Within rev-vdW-DF2, BBr3 adsorbed on Mo(111) (remark: this method missed its lab check on binding energies; some starts fell apart, so it may be short-lived) is found to have an adsorption free energy in the harmonic approximation at 200 °C and 10 Pa of -1.80 eV, an adsorption free energy in the harmonic approximation at 300 °C and 10 Pa of -1.55 eV and an adsorption free energy in the harmonic approximation at 400 °C and 10 Pa of -1.30 eV.
MoOCl2 adsorbed on Mo/Si-terminated tetragonal MoSi2(110) was studied in RPBE//rev-vdW-DF2 (remark: the same calculation in rev-vdW-DF2 missed its lab check on binding energies), where its adsorption free energy in the harmonic approximation at 200 °C and 10 Pa equals -1.17 eV, its adsorption free energy in the harmonic approximation at 300 °C and 10 Pa equals -0.85 eV and its adsorption free energy in the harmonic approximation at 400 °C and 10 Pa equals -0.54 eV.
cyclic C(CHCH2)CHCHCHCHCH adsorbed on the Ru(0001) surface was studied in rev-vdW-DF2 (remark: this method missed its lab check on binding energies), where its adsorption free energy in the harmonic approximation at 200 °C and 10 Pa equals -2.31 eV, its adsorption free energy in the harmonic approximation at 300 °C and 10 Pa equals -2.00 eV and its adsorption free energy in the harmonic approximation at 400 °C and 10 Pa equals -1.68 eV.
Within r2SCAN+rVV10//rev-vdW-DF2, SiBr3CH3 on the Si-terminated (111) surface of C54-phase TiSi2 (remark: the same calculation in rev-vdW-DF2 missed its lab check on binding energies) is found to have an adsorption free energy in the harmonic approximation at 200 °C and 10 Pa of 0.82 eV, an adsorption free energy in the harmonic approximation at 300 °C and 10 Pa of 1.08 eV and an adsorption free energy in the harmonic approximation at 400 °C and 10 Pa of 1.33 eV.